## a-SiO2 with a surface OH coverage of 4.1 per nm², reaction OH* + HexSH → C6H13S* + H2O (HexSH = hexanethiol), at a gas pressure of 10 Pa, in a 1.45 nm² simulation cell
transition-state theory on optB88-vdW//r²SCAN+rVV10 results
remark: not checked against measurements; one patch of a glass that a learned potential made; the slab has a lower form
E_a,des of the gaseous product at 250 °C (Arrhenius): 0.27 eV
log10 of the first-order rate constant for desorption of the gaseous product in s⁻¹ at 250 °C: 11.7